{"compound": "surface reaction AlH(CH₃)(a) → AlH(a) + CH₃(a) over Al-terminated TiAl(110) (γ phase)", "method": "harmonic transition-state theory on r²SCAN+rVV10//rev-vdW-DF2", "remark": "the same calculation in rev-vdW-DF2 missed its lab check on barriers; no saddle was found on the path; the slab's lower magnetic state isn't used", "log10 of the forward rate constant in s⁻¹ (200 °C)": 7.9, "log10 of the forward rate constant in s⁻¹ (300 °C)": 8.9, "log10 of the forward rate constant in s⁻¹ (400 °C)": 9.6, "log10 of the backward rate constant in s⁻¹ (300 °C, per site at unit coverages)": 12.2}
{"compound": "SiHCl3 adsorbed on Mo/Si-terminated tetragonal MoSi2(110)", "method": "optB88-vdW//rev-vdW-DF2", "remark": "the same calculation in rev-vdW-DF2 missed its lab check", "adsorption energy (negative if bound) [eV]": -1.77, "formation energy (against HCl(g), SiH4(g) and H2(g)) [eV]": -4.27}